Simulation summary

[DFT-PBEsol] chalcopyrite lithium gallium selenide: static dielectric constant ε_0 = 8.7
[DFT-PBEsol] Zn5S2Te3 (space group I-4m2) (remark: doubtful): static dielectric constant ε_0 = 11.1
[DFT-PBEsol] AcZn2VN4 (space group I-42m), +1% uniaxial strain along [001]: static dielectric constant ε_0 = 22.9
[DFT-PBEsol] CsKLi2O2 (space group Cm): static dielectric constant ε_0 = 11.2
[DFT-PBEsol] calcium hexafluorosilicate (CaSiF6) (space group R-3): static dielectric constant ε_0 = 4.7
[DFT-PBEsol] Au2Cs3P2Rb (space group Pm) (remark: doubtful): static dielectric constant ε_0 = 15.2
[DFT-PBEsol] GeIn4O14Si3 (space group P1) (remark: doubtful: the cell isn't fully relaxed): static dielectric constant ε_0 = 10.9
[r2SCAN+D3(BJ)] NaCd2GaSe2S2 (space group Fmm2): static dielectric constant ε_0 = 8.6